C9H12O4 (space group P-1) by r2SCAN+rVV10 shifted to the HSE06 gap -> direct optical absorption onset E_onset at 1 μm⁻¹ 4.81 eV, calculated energy difference ΔE (absorption onset minus band gap) 0.14 eV, direct optical absorption onset E_onset at 10 μm⁻¹ 6.05 eV, direct absorption coefficient at 589 nm 0.00 per μm, ideal solar cell efficiency for a 0.5 μm thick absorber with direct absorption only 0.0 %